First-principles data

the gas-phase reaction AlH2F → AlF + H2 / ωB97M(2)//PBE0-D3(BJ) (remark: not checked against measurements) / reaction enthalpy at 298 K 54.1 kJ/mol
gas-phase reaction VEt4 + H2O → VEt3(OH) + C2H6 / PBE0-D3(BJ) (remark: not checked against measurements) / reaction enthalpy at 298 K -152.5 kJ/mol / reaction entropy at 298 K and 1 bar 6 J/(mol K)
gas-phase reaction Al(iPr)3 → AlH(iPr)2 + propene / CCSD(T)//PBE0-D3(BJ) (remark: not checked against measurements) / reaction enthalpy at 298 K 97.2 kJ/mol
gas-phase reaction cyclo[CH(CH2CH3)CH2CH2CH2CH2CH2] → cyclo[CH2CH2CH2CH2CH2CH] + C2H5 / optB88-vdW//PBE0-D3(BJ) / reaction enthalpy at 298 K 342.2 kJ/mol
gas-phase reaction GeCl3(NHMe) → GeHCl3 + HN=CH2 / ωB97M(2)//PBE0-D3(BJ) (remark: not checked against measurements) / reaction enthalpy at 298 K 131.9 kJ/mol
gas-phase reaction PH2(NHMe) → PH3 + HN=CH2 / ωB97M(2)//PBE0-D3(BJ) (remark: not checked against measurements) / reaction enthalpy at 298 K 92.0 kJ/mol
gas-phase reaction HfCl4 + SiF(OSiH3)3 → HfCl3F + SiCl(OSiH3)3, second reactant: a molecular model of a fluoride; surface modeled: silica / PW6B95-D3(BJ)//ωB97X-D3(BJ) (remark: not checked against measurements) / reaction enthalpy at 298 K 32.6 kJ/mol
gas-phase ligand exchange Pt(CH3)2(cod) + AlH3 → PtH(CH3)(cod) + AlH2(CH3), cod: 1,5-cyclooctadiene / PW6B95-D3(BJ)//ωB97X-D3(BJ) (remark: not checked against measurements) / reaction enthalpy at 298 K -39.9 kJ/mol